DFT results

reaction Ru(cyclo[C(CHCH3)CHCHCHCH])(EtCp)* → Ru(EtCp)* + cyclo[C(CHCH3)CHCHCHCH]* on Al-terminated RuAl(100) | harmonic transition-state theory on r2SCAN+rVV10//rev-vdW-DF2 (remark: the same calculation in rev-vdW-DF2 missed its lab check on barriers; a bond is so stretched that an adsorbate may be little more than its pieces) | log10 of the forward rate constant in s⁻¹ (200 °C): 10.4 | log10 of the forward rate constant in s⁻¹ (300 °C): 10.8 | log10 of the forward rate constant in s⁻¹ (400 °C): 11.1
gallium zinc oxide (amorphous, 1 Ga per 2 Zn), Zn atom (neighbours O at 1.94, 1.95 and 2.01 Å; nearest metal Zn at 2.90 Å; 3.78 Å from the defect) at an O vacancy holding one H (charge 0; as H on metal; the missing O was bonded to 1 Ga and 3 Zn; nearest metals Zn at 1.7 Å, Zn at 1.9 Å, Zn at 2.3 Å, Ga at 2.7 Å and Zn at 3.3 Å) | DFT-r2SCAN (remark: not checked against measurements; a learned potential made the glass; the isotropic part lacks core polarization; this form is never the stable one in HSE06) | isotropic ⁶⁷Zn hyperfine coupling: 122 MHz | principal ⁶⁷Zn hyperfine value (smallest in size): 116 MHz | principal ⁶⁷Zn hyperfine value (middle in size): 118 MHz | principal ⁶⁷Zn hyperfine value (largest in size): 132 MHz
amorphous multicomponent oxide with In, Ga and Zn cations in a mole ratio of 2:2:1, O atom (bonded to 1 In, 2 Ga and 1 Zn at 1.93 to 2.16 Å), defect-free, quenched sample 3 | HSE06 on r2SCAN geometries (remark: such values missed their lab check; a learned potential made the glass) | quadrupole coupling C_Q of ¹⁷O: 3.74 MHz
RuSi [Pm-3m, No. 221], V_Si–S complex, S next to 8 Ru and 5 Si, including the vacancy's formation, S taken from H2S with release of H2, removed Si referred to the pure element | RPBE on rescaled r2SCAN geometries (remark: not checked against measurements) | solution energy (without zero-point energy): 2.78 eV | solution energy (with zero-point energy from r2SCAN): 2.69 eV
gaseous OEt, name: ethoxyl radical | CCSD(T)//ωB97X-D3(BJ) (remark: a structure keeps a stray imaginary mode) | adiabatic electron affinity: 1.66 eV
the reaction Mo(CH2CHCH2)* → Mo* + CH2CHCH2* on Mo(321) | r2SCAN+rVV10//rev-vdW-DF2 (remark: this method puts whole depositions too far uphill) | reaction energy (each species adsorbed separately): 0.02 eV
(0001) surface of β-Si3N4 with 6.0 OH and 6.0 NH groups per square nanometre, reaction Mo(MeCp)(CO)2(NO) → Mo(MeCp)(CO)(NO)* + CO (Mo(MeCp)(CO)2(NO) = dicarbonyl(methylcyclopentadienyl)(nitrosyl)molybdenum), 1.50 nm² cell, gas at 10 Pa | transition-state theory on r2SCAN+rVV10 (remark: this method missed its lab check on sticking probabilities; a lower path may exist; the slab has a lower form; with estimated vibrations) | log10 of the prefactor of the reaction from the adsorbed state in s⁻¹ (250 °C): 12.6 | log10 of the rate constant of the reaction from the adsorbed state in s⁻¹ (250 °C): -2.7
the gas-phase dissociation Mo(allyl)3 → Mo(allyl)2 + allyl | r2SCAN-D4//ωB97X-D3(BJ) (remark: not checked against measurements; a ground state's spin is unsure) | bond dissociation energy at 0 K: 2.45 eV
clean alpha-phase Al2O3(0001) substrate after C2H2 adsorption, coverage 0.73 per nm², intact | HSE06-D3//r2SCAN+rVV10 | adsorption energy (negative if bound): -1.19 eV
lone W atom on a substrate-free h-BN monolayer with a four-atom hole left by taking out one B and its three nearest neighbours | HSE06+rVV10 on r2SCAN+rVV10 geometries (remark: the same calculation in r2SCAN+rVV10 missed its lab check) | binding energy (at its deepest site, against the free atom, positive if bound): 3.57 eV | energy relative to an adatom on the pristine sheet (at its deepest site): -3.24 eV
dangling-bond center on nitrogen bonded to two silicon atoms in the interfacial region of SiO2 on Si3N4, 4.4 Å into the amorphous Si3N4 from interface 1 | DFT-HSE06 (remark: one site in one model; the glass itself may hold the carrier; this method missed its lab check) | transition level above valence band of amorphous Si3N4 (+1/0): 0.15 eV
gas-phase reaction AlBr3(CO) → AlBr3 + CO | r2SCAN-D4//PBE0-D3(BJ) (remark: this method missed its lab check) | bond dissociation enthalpy at 298 K: 55.0 kJ/mol
gaseous gallium triiodide (GaI3), Ga atom (bonded to 3 I), isolated molecule | r2SCAN+rVV10 | bond length Ga-I: 2.46 Å
unimolecular decomposition of WHF3(g) to WHF2(g) and F(g) | r2SCAN-D4//ωB97X-D3(BJ) (remark: not checked against measurements; a ground state's spin is unsure) | bond dissociation energy at 0 K: 5.67 eV
amorphous InGaZnO4 (a-InGaZnO4), In atom (neighbours O at 2.05, 2.06, 2.15 and 2.26 Å; H at 1.87 Å; nearest metal Ga at 3.10 Å; 1.87 Å from the defect) at an O vacancy holding two H (charge +1; as two H on metals; the missing O was bonded to 2 In, 1 Ga and 1 Zn; nearest metals In at 2.1 Å, Zn at 2.2 Å, Ga at 2.3 Å, In at 2.7 Å and Zn at 3.1 Å) | DFT-r2SCAN (remark: a learned potential made the glass; the structure isn't a minimum in HSE06; this form is never the stable one in HSE06) | net s spin on the atom (in its PAW sphere): 0.003 electrons | net p spin on the atom (in its PAW sphere): 0.005 electrons | net d spin on the atom (in its PAW sphere): 0.001 electrons
a shorted capacitor of wurtzite Al0.67Sc0.33N (0001) between W-ended WN(0001) electrodes, 8 cation planes thick, ordered alloy with zigzag chains of the rarer cation, NiAs-type WN strained to fit the film, abrupt single-domain model | RPBE on r2SCAN+rVV10 geometries (remark: the same calculation in HSE06 missed its lab check) | electron barrier (interface that the polarization points away from): 0.50 eV | electron barrier (interface that the polarization points toward): 1.38 eV | hole barrier (interface that the polarization points away from): 2.51 eV | hole barrier (interface that the polarization points toward): 1.63 eV